Simulation summary

With r²SCAN+rVV10//rev-vdW-DF2, we obtain for a SiH3SiHSiH3 adsorbate on Si-terminated Mo3Si(110) bearing 8.9 Cl atoms nm⁻² (slab area 1.35 × 10⁻¹⁴ cm² per cell) (remark: the same calculation in rev-vdW-DF2 missed its lab check on clean surfaces; the layer rearranges into a higher form than its reference, and a lower one may exist) a formation energy (against SiH4(g) and H2(g)) of 0.41 eV.
With DFT-HSE06, we obtain for missing O atom near the interface of amorphous La2O3 with amorphous SiO2 (layer: amorphous SiO2, distance from interface 2: 5.8 Å, bonded atoms: 2 Si, Fermi level: VBM of a-La2O3, reference: O2 molecules) (remark: one site in one model; not checked against measurements) a formation energy (charge +1) of 4.50 eV and a formation energy (charge 0) of 5.80 eV.
With RPBE//rev-vdW-DF2, we obtain for CHCCCHCCHO_ads on iridium (100) (remark: the same calculation in rev-vdW-DF2 missed its lab check) a formation energy (against CH4(g), H2O(g) and H2(g)) of 8.33 eV.
Calculations on V_Ga near the interface of Al2O3 on Ga-terminated GaAs(001) (3.2 Å into the GaAs from interface 1, the upper cation-terminated (001) face of GaAs against Al2O3, at a site bonded to 4 As, Fermi level at the VBM of GaAs, against α-Ga) with HISS (remark: one site in one model; includes a wider rearrangement of the stack; a hybrid's energy for a metal is a doubtful reference; not checked against measurements) yield a formation energy (charge -1) of 4.03 eV.
With DFT-HSE06, we obtain for gallium vacancy near the heterointerface of pseudomorphic Al0.25Ga0.75N grown on GaN(0001) (d = 3.6 Å into GaN from interface 1, the (0001) (Ga-polar) face of GaN against Al0.25Ga0.75N, 4-fold N coordination, Fermi level at the GaN valence-band maximum, vs. α-Ga) (remark: one site in one model; a broken-symmetry spin state; a hybrid's energy for a metal is a doubtful reference; not checked against measurements) a formation energy (charge +1) of 7.14 eV.
With HISS, we obtain for a near-interfacial V_Ge center in a GeO2-on-Ge(001) stack (0.9 Å into the Ge from interface 1, at a site bonded to 2 Ge + 2 O, Fermi level at the VBM of Ge, against Ge) (remark: one site in one model; includes a wider rearrangement of the stack; the carrier is trapped on other atoms nearby; not converged with the cell's size; not checked against measurements) a formation energy (charge -1) of 3.05 eV.
With DFT-HSE06, we obtain for an interstitial Ge atom close to the interface of HfO2/SiO2 with Si0.75Ge0.25(001) pseudomorphically strained to Si (7.0 Å into the Si0.75Ge0.25 from interface 4, the lower (001) face of Si0.75Ge0.25 against SiO2, bonded to 2 Ge + 4 Si at charge +2, bonded to 3 Si at charge -2, Fermi level at the VBM of Si0.75Ge0.25, against Ge) (remark: one site in one model; not checked against measurements) a formation energy (charge +2) of 3.27 eV, a formation energy (charge +1) of 3.84 eV, a formation energy (charge 0) of 3.91 eV and a formation energy (charge -1) of 4.80 eV.
With DFT-HSE06, we obtain for N on O's site near the interface of SiO2 on Si(001) (0.5 Å into the amorphous SiO2 from interface 2, at a site bonded to 2 Si, Fermi level at the VBM of Si, against N2 molecules and O2 molecules) (remark: one site in one model; not checked against measurements) a formation energy (charge 0) of 4.54 eV and a formation energy (charge -1) of 4.65 eV.
With rev-vdW-DF2, we obtain for Hf(HBr)(NH2)Br3(ads) on HfN(100) with Hf/N termination (remark: this method missed its lab check) a formation energy (against Hf(s), HBr(g), NH3(g) and H2(g)) of -9.61 eV.
Calculations on extra O atom at an interstitial site near the amorphous Al2O3/amorphous InGaZnO4 interface (3.0 Å into the amorphous InGaZnO4 from interface 2, bonded to 1 In + 1 O + 1 Zn at charge 0, bonded to 1 Al + 2 In + 1 Zn at charge -2, Fermi level at the VBM of amorphous InGaZnO4, against O2 molecules) with DFT-r2SCAN (remark: one site in one model; not converged with the cell's size; its depth differs with its charge; not checked against measurements) yield a formation energy (charge -1) of 1.62 eV.
With DFT-HSE06, we obtain for Ga on Si's site near the interface of SiO2 on the polar faces of Al0.25Ga0.75N (2.0 Å into the amorphous SiO2 from interface 2, the N face, (000-1), of Al0.25Ga0.75N against SiO2, at a site bonded to 1 N + 3 O, Fermi level at the VBM of Al0.25Ga0.75N, against α-Ga and Si) (remark: one site in one model; not converged with the cell's size; a broken-symmetry spin state; a hybrid's energy for a metal is a doubtful reference; not checked against measurements) a formation energy (charge +1) of 4.24 eV.
With optB88-vdW//rev-vdW-DF2, we obtain for CHCHCHCC adsorbate on Al/Cu-terminated η2-CuAl(001) slab (axes b < c < a) (remark: the same calculation in rev-vdW-DF2 missed its lab check; the surface itself rearranges) a formation energy (against CH4(g) and H2(g)) of 6.66 eV.
Calculations on CHOH* on tmm-precovered Ru(0001) (2.9 tmm/nm²) (1.02 nm² cell, tmm: trimethylenemethane) with rev-vdW-DF2 (remark: this method missed its lab check on clean surfaces; an adsorbed state may be short-lived) yield a formation energy (against CH4(g), H2O(g) and H2(g)) of 1.74 eV and a change in adsorption energy from the clean surface (positive if weaker) of 0.59 eV.
Calculations on B on Si's site near the interface of Si4O5N2 on Si(001) (1.5 Å into the amorphous Si4O5N2 from interface 2, at a site bonded to 1 N + 3 O, Fermi level at the VBM of Si, against α-rhombohedral B and Si) with DFT-HSE06 (remark: one site in one model; not checked against measurements) yield a formation energy (charge -1) of 2.43 eV.
With optB88-vdW//rev-vdW-DF2, we obtain for SiH3SiH2 adsorbed on Ru/Si-terminated CsCl-type RuSi(110) precovered with 8.2 Si per nm² (0.97 nm² cell) (remark: the same calculation in rev-vdW-DF2 missed its lab check on clean surfaces; the surface itself rearranges; an adsorbed state may be short-lived) a formation energy (against SiH4(g) and H2(g)) of -0.83 eV.
Calculations on Al(CH3)2 adsorbed on Al-terminated θ-CuAl2(001) precovered with 2.2 Me-amd per nm² (1.83 nm² cell, Me-amd: N,N'-dimethylacetamidinate) with r²SCAN+rVV10//rev-vdW-DF2 (remark: the same calculation in rev-vdW-DF2 missed its lab check on clean surfaces; the layer has a lower arrangement that the search missed) yield a formation energy (against Al(s), CH4(g) and H2(g)) of 0.61 eV.